Calculated properties

When Ni(110) is calculated with RPBE, the d-band centre of top-layer Ni relative to the Fermi level is -1.35 eV. We ran PBEsol on Ru(0001) covered by one pseudomorphic Ni monolayer (remark: the added element's arrangement is assumed) and found that its d-band centre of top-layer Ni relative to the Fermi level is -1.23 eV.